First-principles data

Formula & Symmetry & Method & Remark & Result \\
\hline
LaIrPt & No. 187 & GAM & - & elastic constant C13 50.65 GPa; elastic constant C33 114.1 GPa; elastic constant C44 28.67 GPa; Poisson's ratio (Hill average) 0.343; longitudinal speed of sound in a polycrystal 3.399 km/s; transverse speed of sound in a polycrystal 1.660 km/s \\
ScPtPd$_{2}$ & No. 123 & GGA-PBEsol & - & elastic constant C13 150.3 GPa; elastic constant C33 261.4 GPa; elastic constant C44 109.9 GPa; Poisson's ratio (Hill average) 0.307; longitudinal speed of sound in a polycrystal 4.932 km/s; transverse speed of sound in a polycrystal 2.602 km/s \\
HfRhCuZn & No. 119 & GGA-PBEsol & - & elastic constant C13 151.5 GPa; elastic constant C33 238.3 GPa; elastic constant C44 70.85 GPa; Drude plasma energy (mean over directions) 2.454 eV; Drude plasma energy (in the basal plane) 2.863 eV; Drude plasma energy (along c) 1.292 eV \\
Zn$_{5}$S$_{4}$Te & No. 82 & GGA-PBEsol & - & elastic constant C13 57.98 GPa; elastic constant C33 97.70 GPa; elastic constant C44 44.07 GPa; Poisson's ratio (Hill average) 0.305; longitudinal speed of sound in a polycrystal 4.941 km/s; transverse speed of sound in a polycrystal 2.619 km/s \\
Li$_{2}$MgZnAs$_{2}$ & No. 115 & GGA-PBEsol & - & elastic constant C13 29.30 GPa; elastic constant C33 102.9 GPa; elastic constant C44 41.92 GPa; Poisson's ratio (Hill average) 0.203; longitudinal speed of sound in a polycrystal 5.254 km/s; transverse speed of sound in a polycrystal 3.208 km/s \\
Ba$_{4}$CaS$_{5}$ & No. 139 & GGA-PBEsol & - & elastic constant C13 18.06 GPa; elastic constant C33 107.0 GPa; elastic constant C44 19.29 GPa; Poisson's ratio (Hill average) 0.261; longitudinal speed of sound in a polycrystal 4.500 km/s; transverse speed of sound in a polycrystal 2.558 km/s \\
TiAlC2 & P4/mmm & GGA-PBEsol & - & elastic constant C13 127.5 GPa; elastic constant C33 391.6 GPa; elastic constant C44 79.70 GPa; Poisson's ratio (Hill average) 0.290; longitudinal speed of sound in a polycrystal 9.450 km/s; transverse speed of sound in a polycrystal 5.142 km/s \\
MgCdZn$_{2}$S$_{4}$ & No. 160 & GGA-PBEsol & - & elastic constant C13 44.83 GPa; elastic constant C33 122.2 GPa; elastic constant C44 18.35 GPa; Poisson's ratio (Hill average) 0.345; longitudinal speed of sound in a polycrystal 5.047 km/s; transverse speed of sound in a polycrystal 2.455 km/s \\
Pb$_{2}$MgN$_{6}$C$_{6}$O$_{6}$ & No. 148 & GGA-PBEsol & doubtful: the cell isn't fully relaxed & elastic constant C13 30.85 GPa; elastic constant C33 77.83 GPa; elastic constant C44 11.68 GPa; Poisson's ratio (Hill average) 0.306 \\
SrCa$_{2}$Sb$_{2}$ & No. 164 & GGA-PBEsol & - & elastic constant C13 24.91 GPa; elastic constant C33 33.94 GPa; elastic constant C44 25.71 GPa; Poisson's ratio (Hill average) 0.276; longitudinal speed of sound in a polycrystal 3.771 km/s; transverse speed of sound in a polycrystal 2.096 km/s \\
Fe$_{6}$BSi$_{2}$ & No. 189 & GGA-PBEsol & - & elastic constant C13 171.6 GPa; elastic constant C33 259.7 GPa; elastic constant C44 148.9 GPa; highest zone-centre vibration of the computed cell 635.5 cm⁻¹; largest spin moment on one atom 2.168 μB; Poisson's ratio (Hill average) 0.304 \\
MgIn$_{2}$GeN$_{4}$ & No. 121 & r²SCAN & - & elastic constant C13 126.8 GPa; elastic constant C33 186.9 GPa; elastic constant C44 107.1 GPa; Poisson's ratio (Hill average) 0.297; longitudinal speed of sound in a polycrystal 6.449 km/s; transverse speed of sound in a polycrystal 3.463 km/s \\
VWSe3Te & P3m1 & rVV10 & - & elastic constant C13 12.81 GPa; elastic constant C33 53.24 GPa; elastic constant C44 11.21 GPa; largest spin moment on one atom 0.853 μB; Poisson's ratio (Hill average) 0.260 \\
NaK$_{3}$S$_{2}$ & No. 115 & GGA-PBEsol & - & elastic constant C13 13.32 GPa; elastic constant C33 39.54 GPa; elastic constant C44 5.99 GPa; Poisson's ratio (Hill average) 0.327; longitudinal speed of sound in a polycrystal 4.254 km/s; transverse speed of sound in a polycrystal 2.157 km/s \\
Te$_{2}$As$_{2}$S & No. 166 & BEEF-vdW & - & elastic constant C13 11.08 GPa; elastic constant C33 23.21 GPa; elastic constant C44 9.59 GPa; Poisson's ratio (Hill average) 0.222 \\
VPd$_{2}$Cu & No. 123 & HSE & - & elastic constant C13 138.2 GPa; elastic constant C33 235.3 GPa; elastic constant C44 93.35 GPa; Poisson's ratio (Hill average) 0.329; longitudinal speed of sound in a polycrystal 5.189 km/s; transverse speed of sound in a polycrystal 2.618 km/s \\